r2SCAN meta-GGA predicts that Y4B (P21/m) has an E<sub>form</sub> of -0.16 eV atom⁻¹.
r2SCAN meta-GGA predicts that MoSi2-type FeAl<sub>2</sub> (I4/mmm) has a V/N of 12.7 Å³ per atom.
DD-r2SCANH with spin-orbit coupling gives Ca2SnS4 (P21/m) a DD-r²SCANH E<sub>g</sub>(min. direct) − E<sub>g</sub>(fundamental) of 0.34 eV.
r2SCAN meta-GGA predicts that MgMn<sub>2</sub>C (P6<sub>3</sub>/mmc) has a site magnetic moment (max.) of 2.60 μB, a μ_0M_s of 0.00 T, a magnitude of the spin polarisation P at the Fermi energy of 0.00 % and an E(lowest non-FM order) − E(FM) of -7 meV per magnetic atom.
r2SCAN meta-GGA predicts that the (11-2) facet of Li<sub>2</sub>Pb<sub>2</sub>S<sub>3</sub> (C2/m) has a γ<sub>surf</sub> of 0.33 J m⁻².
r2SCAN meta-GGA predicts that TlRuO<sub>4</sub> (I4<sub>1</sub>/a) has a net magnetic moment μ of 0.00 μB/atom.
r2SCAN meta-GGA predicts that Tb2MgS4 (Pca21) has a V/N of 21.9 Å³ per atom.
r2SCAN meta-GGA predicts that Nb4MnC2 (Cmcm) has a bulk modulus of 185 GPa.
r2SCAN meta-GGA predicts that RaZrO3 (Pm-3m) has an E<sub>form</sub> of -3.52 eV atom⁻¹.
r2SCAN+U gives CuO (C2/c) a net magnetic moment μ of 0.00 μB/atom.
r2SCAN meta-GGA gives Cu<sub>2</sub>RuO<sub>5</sub> (P1) a site magnetic moment (max.) of 1.25 μB, a μ_0M_s of 0.14 T and a magnitude of the spin polarisation P at the Fermi energy of 41 %.
r2SCAN+U predicts that Pd<sub>2</sub>ZrO<sub>6</sub> (P-31m) (no spin) has a theoretical E<sub>g</sub>^dir of 1.53 eV.